Simulation summary

| Formula | Symmetry | Theory | Remark | Maximum local magnetic moment [μB] | Saturation magnetization [T] | Unsigned degree of spin polarisation at E_F [%] |
|---|---|---|---|---|---|---|
| ScMg3TiSb4 | R3m | r²SCAN+rVV10 | the magnetic order is undecided | 1.10 | 0.06 | 55 |